When the Be<sub>B</sub>–V<sub>N</sub> pair in zinc-blende boron nitride (charge +1, spin 1/2, about C3v symmetry, nucleus: B with 4 N at 1.55 to 1.60 Å, 2.4 Å from the atom with the most spin, mean of 6 alike) is calculated with HSE06 hybrid DFT (remark: in a test radical the isotropic part was over 25% off the all-electron value), the principal ¹¹B hyperfine coupling constant of smallest magnitude is 4.01 MHz, the intermediate-magnitude principal value of A(¹¹B) is 4.20 MHz, the largest-magnitude principal value of the ¹¹B hyperfine tensor is 6.71 MHz and the core-polarization contribution to the ¹¹B isotropic hyperfine coupling constant is -0.54 MHz.